Pa2AsON in P3m1, No. 156 | r2SCAN meta-GGA | resistivity times mean free path along worst axis 307 ×10⁻¹⁶ Ω m² | spin polarisation of current 90 %
Fe3IrPt6 in P21/m | r2SCAN meta-GGA | resistivity times mean free path along worst axis 27.9 ×10⁻¹⁶ Ω m² | spin polarisation of current 55 %
AgGa3B4O12 in R32, No. 155 | r2SCAN meta-GGA | resistivity times mean free path along worst axis 266 ×10⁻¹⁶ Ω m² | spin polarisation of current -100 %
zinc in R-3m, No. 166 | r2SCAN meta-GGA | resistivity times mean free path along worst axis 10.8 ×10⁻¹⁶ Ω m²